Calculated properties

formula & space group & system & theory & result \\
\hline
CoNi₃Si₈ & No. 12 & - & r²SCAN & formation energy with respect to competing phases 1 meV atom⁻¹; DOS(EF) 0.11 per eV per atom \\
PbBi3 & P-3m1 & no spin & r²SCAN+rVV10 & heat of formation 0.06 eV per atom \\
CrB-type nickel monoboride & - & - & r²SCAN, with independent particles & extinction coefficient k of the film at 193 nm 1.76; index of refraction of the film at 193 nm 2.25; layer thickness d (OD = 3, λ = 193 nm) 59 nm \\
Ca₃Al₂TiSn₂O₁₂ & No. 142 & - & r²SCAN & heat of formation -2.95 eV per atom \\